Ba2PbB6O12 (space group R-3c); r2SCAN+rVV10; formation energy per atom -2.72 eV per atom
orthorhombic Pd3Te2 (space group Cmcm, #63); r2SCAN+rVV10; formation energy per atom -0.34 eV per atom
dimorphite (As4S3); r2SCAN+rVV10; formation energy per atom -0.12 eV per atom
tetragonal Ba4Zr3O10 (space group I4/mmm, #139); r2SCAN+rVV10; formation energy per atom -3.58 eV per atom
LiInSi2O6 pyroxene; DFT-HSE06; formation energy per atom -2.52 eV per atom
In2SbSe (space group P4/mmm); r2SCAN+rVV10; formation energy per atom -0.36 eV per atom
cubic ScRhSb (space group F-43m, #216); DFT-r2SCAN; formation energy per atom -1.05 eV per atom
tetragonal CuBe2GaS4 (space group I-42m, #121); r2SCAN+rVV10; formation energy per atom -0.95 eV per atom
cubic PbTcO3 (space group Fd-3m, #227); DFT-r2SCAN; formation energy per atom -1.49 eV per atom
monoclinic Bi2O2(SO4) (space group P2_1/c, #14); DFT-r2SCAN; formation energy per atom -1.44 eV per atom
rhombohedral NaSbTe2 (space group R-3m, #166); DFT-r2SCAN; formation energy per atom -0.54 eV per atom
Nb3V (space group Cmcm); DFT-r2SCAN; formation energy per atom 0.03 eV per atom